Computed values

DFT-PBEsol gives TiMoAl2 (Imm2) (remark: without LO-TO splitting) a highest phonon wavenumber at q = 0 (without LO–TO splitting) of 366 cm⁻¹.

PET-OMat-S (machine-learned potential) gives intermetallic YNiCuZn (R3m, #160) (remark: without LO-TO splitting) a highest phonon wavenumber at q = 0 (without LO–TO splitting) of 232 cm⁻¹.

DFT-PBEsol predicts that intermetallic TiBi$_{4}$ (C2/c, #15) (remark: doubtful: it relaxed to a cell whose proportions differ from the given one's by over 8%; without LO-TO splitting) has a highest phonon wavenumber at q = 0 (without LO–TO splitting) of 241 cm⁻¹.

DFT-PBEsol predicts that intermetallic Ru$_{2}$PtGa$_{3}$ (P4/mmm, #123) (remark: without LO-TO splitting) has a highest phonon wavenumber at q = 0 (without LO–TO splitting) of 235 cm⁻¹.

DFT-PBEsol predicts that VMn5Ga4 (P4/mmm) (remark: without LO-TO splitting) has a highest phonon wavenumber at q = 0 (without LO–TO splitting) of 296 cm⁻¹.

DFT-PBEsol predicts that intermetallic LaYAgCu (F-43m, #216) (remark: without LO-TO splitting) has a highest phonon wavenumber at q = 0 (without LO–TO splitting) of 128 cm⁻¹.

MACE-MPA-0 (machine-learned potential) gives CuCa$_{3}$N$_{2}$O (P4/mmm, #123) (remark: without LO-TO splitting) a highest phonon wavenumber at q = 0 (without LO–TO splitting) of 661 cm⁻¹.

PET-OMAD-S (machine-learned potential) predicts that CuLi$_{4}$NBr$_{2}$ (Immm, #71) (remark: without LO-TO splitting) has a highest phonon wavenumber at q = 0 (without LO–TO splitting) of 778 cm⁻¹.

DFT-PBEsol predicts that Ti4AuInC2 (P-6m2) (remark: without LO-TO splitting) has a highest phonon wavenumber at q = 0 (without LO–TO splitting) of 639 cm⁻¹.

MACE-MPA-0+D3(BJ) (machine-learned potential) predicts that Zn$_{2}$SeTe (Cm, #8) (remark: without LO-TO splitting) has a highest phonon wavenumber at q = 0 (without LO–TO splitting) of 214 cm⁻¹.

DFT-PBEsol gives calcium yttrium copper germanide (CaYCu$_{2}$Ge$_{2}$) (P-3m1, #164) (remark: without LO-TO splitting) a highest phonon wavenumber at q = 0 (without LO–TO splitting) of 229 cm⁻¹.

rVV10 gives Mo$_{5}$S$_{3}$Se$_{7}$ (Cm, #8) (remark: without LO-TO splitting) a highest phonon wavenumber at q = 0 (without LO–TO splitting) of 400 cm⁻¹.